Computed values

| Formula | Space group | Functional | Remark | Mixing energy relative to Si2SSe3 and Si2STe3 in the Cm structure [meV/atom] |
|---|---|---|---|---|
| Si2STe2Se | Cm | HSE12s | doubtful: it includes the strain energy of another functional's geometry | 6.797 |